Simulation summary

Task: estimate the HISS result for interstitial O near the interface of amorphous Al2O3 on amorphous In3GaZn2O8 (1.3 Å into the amorphous Al2O3 from interface 1, bonded to 2 O at charge +2, bonded to 3 Al at charge -2) (remark: one site in one model; includes a wider rearrangement of the stack; not converged with the cell's size; the same calculation in HSE06 missed its lab check).
Answer: ε(+1/0) − E_VBM, a-In3GaZn2O8 2.01 eV

Q: What does HSE06 give for Cl on C's site next to P on Si's site in 4H-SiC in P63mc (in its lowest form at each charge) (remark: not checked against measurements)?
A: The E(+/0) - E_VBM is 2.48 eV, the pressure derivative of the (+1/0) level position above the valence-band maximum is 6 meV/GPa and the ∂(E_CBM − ε(+1/0))/∂P is -3 meV/GPa.

Task: estimate the HSE06 result for H interstitial near the GeO2–Ge(111) interface (depth 6.2 Å in Ge (interface 1), bonded to 2 Ge in charge state +1 and to 1 Ge in charge state -1) (remark: one site in one model; shallow levels aren't counted).
Answer: stable defect charge at EF − EV = 0, with EV that of Ge 1 e and equilibrium charge state at EF = EC in Ge -1 e

Q: What does r2SCAN+rVV10 give for wurtzite AlN doped with 4.17% Fe on the cation sites (unstressed, one Al46Fe2N48 SQS, +P to −P along the lowest unconstrained path located, 48 f.u. switched) (remark: not checked against measurements)?
A: The ferroelectric switching energy barrier is 92.8 meV per formula unit.

Q: What does rev-vdW-DF2 with HSE06 band edges give for interstitial N in Al4Sb3As in P-43m (an ordered alloy, with the pure elements as reservoirs) (remark: a lower state may be missing; not checked against measurements)?
A: The E_form (EF at midgap) is 1.18 eV and the favoured charge state with the Fermi energy at the middle of the band gap is 0.00 e.

Q: What does r2SCAN give for Mn diffusion along the Σ17 (410)[001] symmetric tilt grain boundary in fcc Cu (remark: this method missed its lab check)?
A: The energy of the segregated solute minus that at its most stable site in bulk Cu is -0.58 eV.

Task: estimate the ωB97M-V/SMD//B3LYP-D4 with no outer waters result for the [Ce(C2O4)2(OH)(H2O)2]²⁻ dianion in the aqueous phase (distorted capped trigonal prismatic, doublet, ligand bound by 4 carboxyl O; ligand, in any protonation state: oxalate).
Answer: smallest Wiberg bond index for carboxy O atoms bound to Ce 0.39, maximum bond order (Wiberg) between Ce and a coordinated carboxyl O 0.41, Ce–OH Wiberg bond index 0.66, smallest Wiberg bond order among the Ce–OH2 bonds 0.15 and max. WBI(Ce–OH2) 0.25

Q: What does optB88-vdW//rev-vdW-DF2 give for NH3 adsorbed on Ru(0001) precovered with 5.9 Cl per nm² (1.02 nm² cell) (remark: the same calculation in rev-vdW-DF2 missed its lab check on clean surfaces)?
A: The Ead (negative = bound) is -1.49 eV and the change in adsorbate binding energy from the clean surface (positive = weakened, negative = strengthened) is -0.32 eV.